First-principles data

r2SCAN+rVV10 run on free-standing (100) slab of tetragonal (P42/nmc) Hf₀.₅Zr₀.₅O₂ with 8 cation layers, indexing cell: 3.6 × 3.6 × 5.2 Å, cation order: alternating Hf/Zr planes, surface cell: 1×2, adsorbates: none (remark: not checked against measurements; it may have no barrier to the lower form; only metastable; the k-mesh can miss a band edge) finished: depth of the bulk conduction band minimum below the higher of the two surface vacuum levels = 2.31 eV, EA (bulk band edge, lower-vacuum-level surface) = 1.93 eV